Calculations on Cu3TeF8 [C222] with SevenNet-0 (machine-learned potential) (remark: doubtful: it relaxed to a cell whose proportions differ from the given one's by over 8%) yield a lowest q = 0 optical phonon frequency ν_opt (minus sign if imaginary) of -150.2 cm-1.

Calculations on TiW2Al2 [P4/mbm, No. 127] with DFT-PBEsol yield a lowest q = 0 optical phonon frequency ν_opt (minus sign if imaginary) of 75.10 cm-1.

With DFT-PBEsol, we obtain for ordered MnSe0.2Te0.8 [I-4m2, No. 119] (remark: not the ground state) a lowest q = 0 optical phonon frequency ν_opt (minus sign if imaginary) of 30.75 cm-1.

With PET-OMAD-S (machine-learned potential), we obtain for Pb3HgS3Se [R3m, No. 160] a lowest q = 0 optical phonon frequency ν_opt (minus sign if imaginary) of 36.68 cm-1.

With r²SCAN+D3(BJ), we obtain for C4H12Br6O4Ta2 [P-1, No. 2] (at 1 GPa) a lowest q = 0 optical phonon frequency ν_opt (minus sign if imaginary) of 33.09 cm-1.

Calculations on Zn3Hg2S4Se [I-4m2, No. 119] with Stillinger-Weber (force field) yield a lowest q = 0 optical phonon frequency ν_opt (minus sign if imaginary) of 43.39 cm-1.

With MACE-MPA-0 (machine-learned potential), we obtain for Y3O2 [R-3m, No. 166] a lowest q = 0 optical phonon frequency ν_opt (minus sign if imaginary) of 81.72 cm-1.

With DFT-PBEsol, we obtain for Mg3CdF8 [Cmmm] (+1.5% biaxial strain in the (100) plane) a lowest q = 0 optical phonon frequency ν_opt (minus sign if imaginary) of 75.13 cm-1, a direction-averaged optical dielectric constant of 2.159 and a long-wavelength refractive index n_∞ averaged over polarisation directions of 1.469.

With MACE-MPA-0 (machine-learned potential), we obtain for CrIr4 [I4/m, No. 87] a lowest q = 0 optical phonon frequency ν_opt (minus sign if imaginary) of 105.2 cm-1.

With DFT-PBEsol, we obtain for Mg3Y4Co2 [P2/m, No. 10] a lowest q = 0 optical phonon frequency ν_opt (minus sign if imaginary) of 80.20 cm-1.

With DFT-PBEsol, we obtain for Rb2PtF6 [P-3m1, No. 164] a lowest q = 0 optical phonon frequency ν_opt (minus sign if imaginary) of 67.91 cm-1, a direction-averaged optical dielectric constant of 2.469, a long-wavelength refractive index n_∞ averaged over polarisation directions of 1.571 and a refractive index difference n_e − n_o of -0.042. As measured, it has a refractive index of 1.508 (single crystal, least principal value).

With SevenNet-0 (machine-learned potential), we obtain for PtNiGeSi [Pm, No. 6] a lowest q = 0 optical phonon frequency ν_opt (minus sign if imaginary) of 52.50 cm-1.

With MACE-MPA-0 (machine-learned potential), we obtain for ordered Sc3Zr0.5Ti0.5 [Pmm2, No. 25] a lowest q = 0 optical phonon frequency ν_opt (minus sign if imaginary) of 107.5 cm-1.

With EAM (force field), we obtain for Ti5Mo6Cu [Immm] a lowest q = 0 optical phonon frequency ν_opt (minus sign if imaginary) of 113.9 cm-1.

With SevenNet-0 (machine-learned potential), we obtain for NiInSn [R3m, No. 160] a lowest q = 0 optical phonon frequency ν_opt (minus sign if imaginary) of 65.61 cm-1.

With DFT-PBEsol, we obtain for a sheet of ZrSiTe (+2% uniaxial strain along a shortest lattice vector) a lowest q = 0 optical phonon frequency ν_opt (minus sign if imaginary) of 65.29 cm-1.

Calculations on SrMg2Pt [Cmcm, No. 63] with DFT-PBEsol yield a lowest q = 0 optical phonon frequency ν_opt (minus sign if imaginary) of 54.30 cm-1.

Calculations on Cu8GaGe2 [Immm] with PET-OMat-S (machine-learned potential) yield a lowest q = 0 optical phonon frequency ν_opt (minus sign if imaginary) of 59.56 cm-1.

Calculations on Mg2ScVO6 [R3, No. 146] with DFT-PBEsol yield a lowest q = 0 optical phonon frequency ν_opt (minus sign if imaginary) of 211.7 cm-1, a direction-averaged optical dielectric constant of 5.172, a long-wavelength refractive index n_∞ averaged over polarisation directions of 2.274 and a refractive index difference n_e − n_o of -0.194.

Calculations on Y5ScAl2O2 [Amm2] with MACE-MPA-0 (machine-learned potential) yield a lowest q = 0 optical phonon frequency ν_opt (minus sign if imaginary) of 71.82 cm-1.

With PET-OMat-S (machine-learned potential), we obtain for Mg2CoCuO6 [R3, No. 146] a lowest q = 0 optical phonon frequency ν_opt (minus sign if imaginary) of 213.8 cm-1.

Calculations on MgCd2Sc6Ga3 [C2/m, No. 12] with MACE-MPA-0 (machine-learned potential) yield a lowest q = 0 optical phonon frequency ν_opt (minus sign if imaginary) of 40.47 cm-1.

Calculations on Cd2Sn2HgTe5 [Cm, No. 8] with PET-OMAD-S (machine-learned potential) yield a lowest q = 0 optical phonon frequency ν_opt (minus sign if imaginary) of 27.86 cm-1.

Calculations on CsNa2AsSe4 [I-42m, No. 121] with PET-OMat-S (machine-learned potential) yield a lowest q = 0 optical phonon frequency ν_opt (minus sign if imaginary) of 35.37 cm-1.